First-principles data

At the LDA level, ZrO₂:Yb (Pca2₁, 6.25% cation-site substitution, 1.56% of O sites vacant for charge balance) (0 GPa, Zr₃₀Yb₂O₆₃ quasirandom supercell, single configuration) (remark: not checked against measurements) shows a Hill-averaged bulk modulus of 222 GPa and a G_VRH of 101 GPa.

According to DD-RSH-CAM, interstitial C in zinc-blende InP in F-43m has a closest carbon–phosphorus distance, charge state +2 of 1.60 Å, a closest carbon–phosphorus distance, charge state +1 of 1.74 Å and a closest carbon–phosphorus distance, charge state 0 of 1.70 Å.